DFT results

Formula & Symmetry & Case & Method & Remark & ΔEf [eV] \\
\hline
Ag₂TeS & Cmc2₁ & neutral Ag-site vacancy (next to 3 Ag, 1 S and 2 Te), 32-atom cell, from the pure elements & PET-OMAD-S (machine-learned potential) & - & 0.03 \\
ZrScS & P4/nmm & neutral Sc-on-S antisite defect, 24-atom cell, from the pure elements & DFT-HSE06 & doubtful: it includes the strain energy of another functional's geometry & 5.52 \\
GeSi6C6Sn & Cm & neutral Sn interstitial, 28-atom cell, from the pure elements & r2SCAN+SOC & doubtful: it includes the strain energy of another functional's geometry & 9.87 \\
Cd₅Mg₃Se₈ & Pm & neutral Se-site vacancy (site 1 of 6), 32-atom cell, from the pure elements & PET-OMat-S (machine-learned potential) & - & 2.79 \\
Zr3Ge & P1 & neutral Zr interstitial, 32-atom cell, Zr-rich & DFT-PBEsol & - & 3.09 \\
Mo₃WS₂Te₆ & Cm & neutral S-site vacancy (next to 3 Mo), 24-atom cell, from the pure elements & revTPSS & doubtful: it includes the strain energy of another functional's geometry & 3.51 \\
Zn₄Cd₃O₇ & Cm & neutral Cd-on-Zn antisite defect (site 1 of 4), 28-atom cell, from the pure elements & r2SCAN+rVV10 & - & 1.09 \\
Ge10SiC & Cm & neutral Ge vacancy (site 8 of 10), 36-atom cell, from the pure elements & AM05 & doubtful: it includes the strain energy of another functional's geometry & 1.21 \\
ZnScY₂ & P4mm & neutral Sc-site vacancy, 32-atom cell, from the pure elements & DFT-r2SCAN & - & 2.05 \\
NiRh₂Ti & P4/mmm & neutral Ni-on-Rh antisite defect, 32-atom cell, from the pure elements & PET-OMat-S (machine-learned potential) & - & 0.23 \\
Si5Ge7N16 & P1 & neutral N vacancy (site 10 of 16), 28-atom cell, from the pure elements & DFT-PBEsol & - & 3.66 \\
Sn₃TiS₄Se₄ & Pm & neutral S-site vacancy (site 1 of 4), 24-atom cell, from the pure elements & r2SCAN+D3(BJ)-ATM+SOC & doubtful: it includes the strain energy of another functional's geometry & 1.89 \\
AlCu₃Ca₂Ge₄ & P-4m2 & neutral Ge-on-Cu antisite defect (8-fold site), 30-atom cell, from the pure elements & DFT-HSE06 & doubtful: it includes the strain energy of another functional's geometry & 1.09 \\
SnZn₄Au₃Sr₂ & P-4m2 & neutral Zn-site vacancy (site 2 of 3), 30-atom cell, from the pure elements & optPBE-vdW & doubtful: it includes the strain energy of another functional's geometry & 0.61 \\
PdLi₂TeO₆ & R3 & neutral O-site vacancy (site 1 of 2), 40-atom cell, from the pure elements & DFT-PBEsol & - & 2.35 \\
Ga₈P₅Sb₃ & R3 & neutral P-site vacancy (site 2 of 3), 32-atom cell, from the pure elements & DFT-HSE06 & doubtful: it includes the strain energy of another functional's geometry & 1.73 \\
Ni₃PdTiZr₂As₄ & P1 & neutral As-site vacancy (9-fold site), 33-atom cell, from the pure elements & r2SCAN+rVV10 & - & 3.47 \\
ScIn6GaN8 & Pm & neutral In interstitial, 32-atom cell, from the pure elements & DFT (LDA) & doubtful: it includes the strain energy of another functional's geometry & 5.69 \\
CoPt2Al4 & R-3m & neutral Al interstitial, 28-atom cell, from the pure elements & PET-OMat-S (machine-learned potential) & - & 1.31 \\
SnCdAsSb & I2₁2₁2₁ & neutral interstitial Sb, 32-atom cell, from the pure elements & AM05 & doubtful: it includes the strain energy of another functional's geometry & 2.23 \\
Ge₁₀Si₅C & P1 & neutral Ge-site vacancy (site 5 of 10), 32-atom cell, from the pure elements & DFT-PBEsol & doubtful: it relaxed to a cell whose proportions differ from the given one's by over 8% & 2.31 \\
Sn₄Ga₃MgSr₂ & P-4m2 & neutral Sn-site vacancy (site 3 of 3), 30-atom cell, from the pure elements & MACE-MPA-0 (machine-learned potential) & doubtful: it relaxed to a cell whose proportions differ from the given one's by over 8% & 0.21 \\
Rh₁₄FeV & P4/mmm & neutral Rh-site vacancy (site 1 of 5), 32-atom cell, from the pure elements & DFT-PBEsol & - & 2.12 \\
Na2CdSnBr6 & R3 & neutral Br interstitial, 30-atom cell, from the pure elements & DFT-PBEsol & - & 0.38 \\